Calculated properties

According to PBE, an aluminum substitutional on indium (next to 3 P and 1 Sb) in AsIn4P2Sb in #160 (1/16 substitution) has a lattice constant a of 4.348 Å, a lattice constant c of 42.83 Å, a mean distance from the doped site to its 4 nearest neighbours of 2.549 Å and a change in volume per atom of -1.361 %. At the vdW-DF-C09 level, a neutral Ga-on-Se antisite (site 2 of 3) in Ga4Se3S in R3m (32-atom cell) (remark: doubtful: the moment doesn't fit the electron count, so bands are partly filled on this k-mesh) shows a net spin moment of the cell of 0.630 μB and a largest spin moment on one atom of 0.204 μB. At the PBE level, TaNbCN in Cm shows a lattice constant a of 7.742 Å, a lattice constant b of 3.005 Å, a lattice constant c of 5.203 Å, a density of 11.08 g/cm³, a mean distance to the nearest neighbour of 2.232 Å and a β of the conventional cell of 132.1 °. At the PET-OMAD-S (machine-learned potential) level, a (001)-oriented surface of Ga2Hf in #141 (12.6 Å thick film) shows a surface energy of 1.36 J/m².